Simulation summary

Within DFT (PBEsol), Sc2InN3 [Immm] is found to have a crystal density of 5.852 g/cm3, an average nearest-neighbor distance of 2.225 Å, a cell length a of 3.220 Å, a b lattice parameter of 4.540 Å, a length of lattice vector c of 9.579 Å and a mean In-site bond distance (CN = 6) of 2.310 Å. AlAsIn2P2 [Cm] was studied in HSE06 hybrid DFT, where its calculated Eg equals 1.62 eV. half-Heusler GeIrTa was studied in PET-OMat-S (machine-learned potential), where its Hill shear modulus equals 54.22 GPa, its Young's modulus (Voigt–Reuss–Hill average) equals 149.4 GPa, its elastic modulus C11 equals 253.5 GPa, its elastic modulus C12 equals 178.0 GPa, its elastic modulus C44 equals 69.13 GPa and its Poisson's ratio (Voigt–Reuss–Hill average) equals 0.378. Within OFR2, LaNi2ScSn2 [P-3m1] (+2.25% shear strain between [11-20] and [0001]) is found to have a near-Fermi-level density of states (DOS, window half-width ≈ 0.2 eV) of 0.455 states/eV per atom, a strain energy of 1.545 meV/atom and a shear stress component of 1.095 GPa. Al3NiRh2 [P4/mmm] was studied in HSEsol, where its volume per atom equals 12.4 A^3/atom. H2In2Sr [P-3m1] was studied in DFT (PBEsol), where its near-Fermi-level density of states (DOS, window half-width ≈ 0.2 eV) equals 0.055 states/eV per atom, its Hill shear modulus equals 29.24 GPa, its Young's modulus (Voigt–Reuss–Hill average) equals 70.57 GPa, its elastic modulus C11 equals 101.9 GPa, its elastic modulus C12 equals 36.98 GPa and its elastic modulus C13 equals 17.44 GPa. Mg2Y3Zn [P-3m1] was studied in optB86b-vdW, where its volume per atom equals 25.1 A^3/atom. TaRu3 [I4/mmm] was studied in r2SCAN meta-GGA, where its basal-plane resistivity due to electron-phonon scattering at room temperature equals 19.09 μΩ·cm, its phonon-limited resistivity along the c axis at room temperature equals 17.43 μΩ·cm, its λe-ph equals 0.781 and its electron mean free path (EMFP) at room temperature equals 3.723 nm. Within LAK, Zr6AlGa2C3 [C2/m] is found to have a near-Fermi-level density of states (DOS, window half-width ≈ 0.4 eV) of 0.325 states/eV per atom. NTi3 [Cmmm] was studied in HSE06 hybrid DFT, where its calculated Eg equals 0.00 eV. Within DFT (PBEsol), Pd5Zn [Cmmm] is found to have a volume per atom of 14.3 A^3/atom. cadmium oxide [R3m] was studied in HSEsol, where its calculated Eg equals 0.93 eV. In the lab, CdO (phase not stated) shows a band gap of 0.84 eV (100 K, indirect, thermoreflectance).